Compound, System, Theory, Remark, Result
monoclinic hafnia, "Au_Hf, total magnetization (μB): 0 for q = -1, 1 for q = -2", DD-r2SCAN, the host also self-traps holes; such values missed their lab check, full width at half maximum of the emission band at 0 K for hole capture at charge -2 0.57 eV
aqueous cleavage of the Si-O bond of Si(CH2SiH3)(OH)2-OSiH3 (a cluster model of a low-k film or a silane's monolayer) by HF, "3 added explicit waters, c(etchant) = 1 mol/L, along the associative path", ωB97M-V/C-PCM//B3LYP-D4, this method missed its lab check, Gibbs free energy of activation ΔG‡ at 25 °C for the greatest climb from the reactants or any previously reached minimum 73.7 kJ/mol; log10 of the per-bond transition state theory rate in s⁻¹ at 25 °C in 1 M etchant -0.1